Computed values

Compound, Symmetry, Functional, Bulk elastic modulus [GPa]
InAl2As3, Cc, r2SCAN meta-GGA, 69
stannite Cu2ZnSiTe4, -, r2SCAN+rVV10, 60
W3I7, #15, r2SCAN meta-GGA, 7
ordered Mg0.2Cd0.8S, #119, r2SCAN+rVV10, 63
PbNd4Te3, #139, r2SCAN meta-GGA, 59
LaPtAl4, #63, r2SCAN meta-GGA, 91
AgCrHfS4, #74, r2SCAN meta-GGA, 81
ZrNbSn, I4/mmm, DFT (PBEsol), 136
NbPd2Pt, #139, r2SCAN meta-GGA, 234
ZrNb7, #166, r2SCAN meta-GGA, 158
Fe6BP, #5, r2SCAN meta-GGA, 184
KC4O3N2H4Br, #14, r2SCAN meta-GGA, 15
CsAsTe2, #14, r2SCAN+rVV10, 17
CaAu, #63, r2SCAN+rVV10, 56
Ta5Ga3B, #193, r2SCAN meta-GGA, 207
Cu3Au-type ScPt3, -, r2SCAN+rVV10, 228